Calculated properties

| Crystal | Space group | Method | Remark | Result |
|---|---|---|---|---|
| Ba$_{2}$RuO$_{5}$ | I4mm, no. 107 | r²SCAN | signs depend on the cell's orientation | e$_{15}$ -0.22 C m⁻²; e$_{31}$ -0.45 C m⁻²; e$_{33}$ -1.11 C m⁻² |
| ordered Hg$_{0.5}$Cd$_{0.5}$S | Pmn2$_{1}$, no. 31 | r2SCAN+rVV10 and r2SCAN | signs depend on the cell's orientation | e$_{15}$ 0.31 C m⁻²; e$_{24}$ 0.28 C m⁻²; e$_{31}$ 0.39 C m⁻²; e$_{32}$ 0.36 C m⁻²; e$_{33}$ -0.62 C m⁻² |